Computed values

| compound | case | theory | remark | activation barrier (from the adsorbed state) [eV] | transition-state energy (relative to the separated reactants) [eV] | reverse barrier (from the adsorbed products) [eV] | overall barrier (largest rise from any state to a later one, desorption included) [eV] |
|---|---|---|---|---|---|---|---|
| SiO₂(101) (α-cristobalite, 4.9 single silanols/nm²) | reaction O-Zr(NEtMe)2(OH)* + H2O → O-Zr(NEtMe)(OH)2* + HNEtMe (co-reactant's ligand exchange; following O-H* + Zr(NEtMe)4 → O-Zr(NEtMe)3* + HNEtMe and then O-Zr(NEtMe)3* + H2O → O-Zr(NEtMe)2(OH)* + HNEtMe; the grafted Zr is bonded to one O and one OH of the surface), 1.63 nm² cell | HSE06-D3(BJ)//r2SCAN+rVV10 with a ωB97M-V cluster correction | r2SCAN+rVV10 missed its lab check on barriers | 0.39 | -0.42 | 1.21 | 0.87 |